Computed values

When hexagonal Hf5Al3C (No. 193) is calculated with DFT (r2SCAN), the shortest Hf–C bond length is 2.31 Å, the shortest Hf–Hf distance is 2.84 Å and the shortest Hf–Al bond length is 2.85 Å.

We ran DFT (r2SCAN) on orthorhombic Fe2IrPt5 (No. 55) and found that its shortest Fe–Ir bond length is 2.69 Å, its shortest Fe–Pt bond length is 2.71 Å and its shortest Pt–Pt distance is 2.71 Å.